DFT results

- monoclinic hafnium oxide, Li_i–N_O pair, charge +1, spin 1/2, on the O site with 3 Hf at a mean 2.08 Å, about C1 symmetry, nucleus: O with 3 Hf at 2.07 to 2.15 Å and 1 Li at 2.27 Å, 2.67 Å from the atom with the most spin: hybrid DFT (HSE06) (remark: this charge is never the stable one) smallest-magnitude principal value of the ¹⁷O hyperfine tensor -7.80 MHz, ¹⁷O A-tensor eigenvalue of intermediate magnitude -7.99 MHz, principal component of A(¹⁷O) with the largest absolute value -27.4 MHz, A_iso^core(¹⁷O) 5.20 MHz